DFT results

- As2STeSe (P2/m): optB86b-vdW electron effective mass 0.11 m_e
- CdZn<sub>3</sub>S<sub>3</sub>Te (P3m1), +0.75% uniaxial strain along [1-100]: PET-MAD-S 1.6 (machine-learned potential) (remark: without LO-TO splitting) highest zone-center phonon 331 cm-1
- AgPt<sub>2</sub>Ga (I4/mmm): MS2 density of states within about 0.2 eV of the Fermi level 0.262 states/eV per atom, mean Fermi velocity 9.637 10⁵ m/s
- InS (R-3m): r²SCAN+D3(BJ) density 4.604 g/cm³, mean distance to the nearest neighbour 2.522 Å, lattice constant a 3.876 Å, lattice constant c 24.44 Å, shortest distance from In to another atom 2.522 Å [expt.: InS (orthorhombic, Pnnm): density 5.2 g/cm³ (298 K)]
- Hf<sub>3</sub>S<sub>5</sub>Te (R3): PET-OMat-S+D3(BJ) (machine-learned potential) volume 23.2 Å³/atom
- BaLaPd<sub>2</sub>Sb<sub>2</sub> (P-3m1): vdW-DF3-opt2 (remark: doubtful: it includes the strain energy of another functional's geometry) formation energy -1.03 eV/atom
- Mg2SnZn2O5 (R3m): MACE-MPA-0 (machine-learned potential) lowest optical phonon at the zone centre (negative if imaginary) 26.18 cm⁻¹
- TaPt<sub>5</sub> (P2/m): GGA-PBEsol theoretical band gap 0.00 eV
- Ga<sub>3</sub>Al<sub>2</sub>AsP<sub>4</sub> (Imm2): TASK hole mass (harmonic mean over directions) 0.314 m_e
- CdZn4Se2Te3 (R3m), +2% uniaxial strain along [1-100], other dimensions held: GGA-PBEsol (remark: doubtful: the gap is so narrow that the bands may be crossed or inverted) theoretical smallest direct gap 0.139 eV
- ZrTe (P-6m2): HSE06 hybrid DFT (remark: without LO-TO splitting) highest zone-center phonon 212 cm-1
- Pt2Pd3 (I4/mmm), +0.5% biaxial strain in the (110) plane: r2SCAN meta-GGA theoretical band gap 0.00 eV
- TaVN<sub>2</sub> (P-6): r²SCAN+SOC volume 10.4 Å³/atom
- Hg<sub>7</sub>S<sub>5</sub>Se<sub>2</sub> (R3m): r2SCAN meta-GGA (remark: without LO-TO splitting) highest zone-center phonon 278 cm-1
- ScNbFe<sub>4</sub> (F-43m): HSE06 hybrid DFT formation energy -0.06 eV/atom
- 1T-SiTe2 (P-3m1): r²SCAN+rVV10 lowest optical phonon at the zone centre (negative if imaginary) 82.60 cm⁻¹
- cadmium silicon phosphide (I-42d): PBEsol+D3 formation energy -0.24 eV/atom [expt.: formation enthalpy -108.8 kJ/mol]
- Ti2Au2CuZnAl2 (P-4m2): HSE06 hybrid DFT volume 15.5 Å³/atom
- TiHfIr<sub>2</sub> (P4/mmm): SevenNet-l3i5 (machine-learned potential) shear modulus (Hill average) 14.03 GPa, Young's modulus (Hill average) 41.03 GPa, elastic constant C11 179.8 GPa, elastic constant C12 176.3 GPa, elastic constant C13 177.8 GPa, elastic constant C33 254.8 GPa
- BaAu<sub>3</sub>Ga (I4mm): TM volume 22.9 Å³/atom
- K2RbBiF6 (R3): SevenNet-l3i5 (machine-learned potential) elastic constant C44 11.93 GPa, highest zone-centre vibration of the computed cell 419.4 cm⁻¹, energy of mixing from Rb3BiF6 and K3BiF6 in the R3 structure 2.129 meV/atom, Poisson's ratio (Hill average) 0.317, longitudinal speed of sound in a polycrystal 3.310 km/s, transverse speed of sound in a polycrystal 1.713 km/s
- Y<sub>2</sub>InC (R-3m): SG4 volume 22.1 Å³/atom
- Hg<sub>3</sub>Ga<sub>3</sub>S<sub>3</sub>Te<sub>2</sub>Se (P31m): r2SCAN meta-GGA (remark: doubtful: it includes the strain energy of another functional's geometry) formation energy -0.31 eV/atom
- Zn<sub>2</sub>SeTe (Pmn2<sub>1</sub>): GGA-PBEsol lowest optical phonon at the zone centre (negative if imaginary) 49.45 cm⁻¹